Simulation summary

Within DFT (r2SCAN), ZrCdTlF$_{7}$ (Cmcm) is found to have a mean atomic volume of 16 Å^3/atom.
Ni$_{2}$LaSi$_{2}$N (I4/mmm) was studied in DFT (r2SCAN), where its formation energy per atom equals -1.0 eV per atom.
InPdNa (P4/nmm) was studied in DFT (r2SCAN), where its D$_{calc}$ equals 5.82 g/cm³, its cohesive energy equals 2.90 eV per atom and its DOS at the Fermi level equals 0.271 per eV per atom.
Within r2SCAN+rVV10, CrRbSb (P4/nmm) is found to have a highest magnetic moment on any atom of 3.81 μ_B, a saturation magnetization of 0.49 T, a Fermi-level spin polarization magnitude of 100 % and an energy of the lowest non-ferromagnetic order relative to the ferromagnetic state of 4.3 meV per magnetic atom.
Ti4H3 (I-43d) was studied in DFT-PBEsol, where its formation energy per atom equals -0.3 eV per atom.
Fe$_{2}$Ta$_{3}$Si$_{3}$ (Cmcm) was studied in DFT-PBE, where its net magnetization equals 0.0 μ_B/atom.
MgTeO$_{3}$ (P1) was studied in r2SCAN+rVV10, where its calculated band gap E$_{g}$ equals 3.4 eV.
Within DFT (r2SCAN), CrFe$_{2}$NaS$_{4}$ (P3m1) is found to have a mean atomic volume of 18 Å^3/atom.